Simulation summary

trigonal Ti₂Ta₃CN₄ (P3m1, no. 156) / SCAN / electronic DOS in a window of about ±0.2 eV centered on the Fermi energy: 0.317 states/eV per atom / spin polarization near EF: 2.24 % / largest on-site spin moment: 0.675 μB